bare TiN(100) versus amorphous Si3N4 with 4.3 NH2 and 4.3 NH per nm², initial uptake of (2,4-dimethylpentadienyl)(ethylcyclopentadienyl)ruthenium after the inhibitor acetylacetone (enol) (100 Pa; a layer with a one-molecule gap in each cell wherever it stays), precursor at 10 Pa by transition-state theory on rev-vdW-DF2//r2SCAN+rVV10 (no better than guessing on published processes) (remark: this method missed its lab check on sticking probabilities; first steps on ideal surfaces, not a film's selectivity; one patch of a glass that a learned potential made; the limits are for a further step that takes 1 s or no time; the slab has a lower form; this approach missed its lab check on selectivity; uptake on Si3N4 may be too low; uptake on TiN(100) may be too low) => lower limit of log10 of the uptake rate on TiN(100) over that on Si₃N₄ at 150 °C -53.6, upper bound on log10(r_TiN(100)/r_Si₃N₄) at 150 °C -46.4